* YCrRh4Ga2 (No. 123): r²SCAN V_zz(Rh) 0.81 ×10²¹ V/m², Rh quadrupolar asymmetry parameter η_Q 0.79
* Sc2Ru3Cu (R-3m): r²SCAN mean atoms-in-molecules (AIM) charge on Sc 1.56 e, mean atoms-in-molecules (AIM) charge on Ru -0.91 e, mean atoms-in-molecules (AIM) charge on Cu -0.41 e
* K3Bi2TiTe6 (C2/m): r²SCAN+rVV10 hole effective mass along [010] 0.48 m_0, m_h at 20° to the (100) plane normal 1.4 m_0, hole effective mass at 20 degrees from the crystallographic c direction 5.8 m_0
* TiMn3Ir2Al2 (No. 115): r²SCAN elastic constant C11 309 GPa, elastic constant C12 34.9 GPa, elastic constant C13 118 GPa, elastic constant C33 231 GPa, elastic constant C44 114 GPa, elastic constant C66 5.1 GPa
* Ni6In2N (No. 123): r²SCAN Re ε_r at 633 nm wavelength -0.44, imaginary dielectric function ε_2(633 nm) 14
* CuAuGa2Te4 (No. 121): r²SCAN+rVV10 Cu 3d PDOS at E_F (states/eV/Cu atom) 0.014, Au 5d PDOS at E_F (states/eV/Au atom) 0.010, Ga 4s PDOS at E_F (states/eV/Ga atom) 0.002, Ga 4p PDOS at E_F (states/eV/Ga atom) 0.001, Te 5s PDOS at E_F (states/eV/Te atom) 0.00, Te 5p PDOS at E_F (states/eV/Te atom) 0.018
* BaMgZnO3 (No. 63): r²SCAN band gap E_g neglecting spin-orbit coupling (r2SCAN) 2.97 eV
* GeSe (I4/m): r²SCAN+rVV10 E above hull 135 meV atom⁻¹, E_coh 3.49 eV/atom, calculated density 4.50 g/cm3 [experimental value: GeSe (Pnma): cohesive energy 642 kJ/mol (heats of formation), density 5.6 g/cm³]
* In2Ti3Se6 (No. 2): HSE06 largest absolute integrated magnetization in any Ti atomic sphere 0.73 μ_B
* ScZr4 (No. 87): r²SCAN ρλ figure of merit along the worst transport axis 10.0 ×10⁻¹⁶ Ω m²
* RbHoSe2 (No. 166): r²SCAN+rVV10 (remark: 4f levels left out) E above hull 0.0 meV atom⁻¹, calculated density 5.71 g/cm3
* Ca3Ru4Si4 (No. 217): r²SCAN Ca 3d PDOS at E_F (states/eV/Ca atom) 0.11, Ru 4d PDOS at E_F (states/eV/Ru atom) 0.38, Si 3p PDOS at E_F (states/eV/Si atom) 0.11
* C5H6N6 (P2/c): r²SCAN+rVV10 electron density-of-states effective mass 4.8 m_0, N_c at 300 K 2.7e+20 cm^-3, spacing of the two lowest CBs 0.00 eV, hole effective mass 10 m_0, DOS effective mass m*_DOS (holes) 8.4 m_0, effective density of states for holes at T = 300 K 6.1e+20 cm^-3
* Zr6MoIn5 (No. 10): r²SCAN Bader volume averaged over Zr sites 17.6 Å3, Bader volume averaged over Mo sites 24.8 Å3, Bader volume averaged over In sites 25.2 Å3
* Mn2HfTiO6 (R3): HSE06 largest absolute integrated magnetization in any Mn atomic sphere 4.20 μ_B
* TaVMo (No. 129): r²SCAN formation energy from the elements -0.09 eV/atom